Computed values

[LAK on r²SCAN geometries] amorphous Ga-Zn-O with Ga:Zn = 1:2, Zn atom (bonded to 4 O; 3.53 Å from the defect) at an O vacancy (charge 0; the missing O was bonded to 1 Ga and 2 Zn; nearest metals Zn at 1.3 Å, Ga at 1.6 Å, Zn at 1.7 Å, Zn at 3.4 Å and Ga at 3.5 Å) (remark: such values missed their lab check; a learned potential made the glass): quadrupole coupling C_Q of ⁶⁷Zn = 17.4 MHz
[HISS] hafnium zirconate (HfZrO₄) [Pc], substitutional N on the O site (N_O), on the O site with 2 Hf + 1 Zr neighbours at a mean 2.11 Å, net spin 0 μB at charge +1 and 1 μB at charge 0 (remark: a lower electronic state was found; one charge is never the lowest (negative U); one vibration describes it poorly; from an extrapolated curve; such values missed their lab check): Huang Rhys factor (charge 0, from the geometry of charge +1) = 120